Simulation summary

## CoO₃Ti [R32]
DFT (r2SCAN) results
volumetric mass density: 5.04 g cm⁻³
energy above the convex hull of competing phases: 49 meV per atom
crystal binding energy relative to isolated atoms: 6.01 eV per atom
lab value: CoO3Ti (R-3): density = 5 g/cm³

## Cd₄CrSe₁₆Zn₁₁(001) slab [I222]
DFT (r2SCAN) results
surface energy: 0.5 J m⁻²

## As₄GeSe₇ [P3̄m1], Fe_Ge
the study of a defect (r2SCAN+rVV10, against HSE06's band edges) results
defect formation energy for a midgap Fermi level, minimized over the allowed atomic chemical potentials: -0.02 eV

## Zr6RhTe2 [P-62m]
DFT (r2SCAN) results
magnetic moment: 0.0 Bohr magnetons per atom

## Hf₆N [P3̄1c]
DFT (r2SCAN) results
shear modulus μ: 72 GPa
Young's modulus E: 182 GPa

## 1T-Se₂Ta, scheme: MBD-FI, parts: layers
HSE06+TS (on r2SCAN+rVV10's structures) results
exfoliation energy from HSE06 with the Tkatchenko–Scheffler correction: 35.47 meV/Å^2

## As₃BaSr [Pnna]
r2SCAN+rVV10 results
volume per atom: 29 A^3/atom

## Au₈NbS₁₆Sc₇ [C2/m]
DFT (r2SCAN) results
volume per atom: 22 A^3/atom

## Cu2In2Te3S [C2]
HSE06 with spin-orbit coupling where it matters, at 300 K results
valence-band DOS effective mass m_d* from HSE06: 0.43 m_0

## Bi₂Pb₂Se₅ [P3̄m1]
hybrid DFT (HSE06) results
remark: without spin-orbit coupling
calculated band-gap energy: 0.7 eV

## BaO₆SnTe [P312]
DFT (r2SCAN) results
volumetric mass density: 5.56 g cm⁻³
energy above the convex hull of competing phases: -33 meV per atom
crystal binding energy relative to isolated atoms: 4.69 eV per atom

## Sb2OSe2 [P4/nmm]
hybrid DFT (HSE06) results
remark: without spin-orbit coupling
calculated band-gap energy: 0.1 eV

## CuNbTi [P4/nmm]
DFT (r2SCAN) results
bulk elastic modulus: 148 GPa

## AlNi₆Sc₁₂ [Im3̄]
r2SCAN+rVV10 results
bulk elastic modulus: 84 GPa

## Au₂Th [P6/mmm]
DFT (r2SCAN) results
calculated band-gap energy: 0.0 eV

## K3BaNb4O12 [Im-3m]
DFT (r2SCAN) results
volumetric mass density: 5.21 g cm⁻³
energy above the convex hull of competing phases: 0 meV per atom
crystal binding energy relative to isolated atoms: 6.10 eV per atom
density of states at the Fermi energy: 0.15 per eV per atom